DFT results

RPBE//rev-vdW-DF2 run on reaction Rh(EtCp)(chd)* → Rh(cyclo[CH2CHCHCHCHCH])(EtCp)* + H* on Rh(111), chd: 1,3-cyclohexadiene (remark: this method puts whole depositions too far uphill) finished: reaction energy (each species adsorbed separately) = -0.92 eV
PBE0-D3(BJ) on r²SCAN+rVV10 geometries run on amorphous Si4O5N2, reaction Si-O + H2O → Si-OH + H-O of one molecule with one Si-O bond, at one 1.64 Å bond picked for a low transition state, with the attacked Si bonded to 3 O and 1 N, and the leaving O to 2 Si at an angle of 94° to the bond (remark: the same calculation in r2SCAN+rVV10 missed its lab check on reaction energies; a learned potential made the glass) finished: reaction energy (from the free gas and the empty glass, negative if favourable) = -0.71 eV
rev-vdW-DF2 run on BH₃* → BH₂* + H* on Ru(10-11) (remark: not checked against measurements) finished: reaction energy (each species adsorbed separately) = -0.38 eV
r²SCAN+rVV10 run on bare Mo(110) surface, reaction MoO2Cl2 → MoO2Cl* + Cl* at a full inhibitor layer of trimethoxy(phenyl)silane (bound by SiPh(OMe)3 → SiC9H13O3* + ½ H2; 1.3 per nm²), 1.54 nm² cell (remark: not checked against measurements) finished: reaction energy (from the separated reactants to the adsorbed products) = -5.27 eV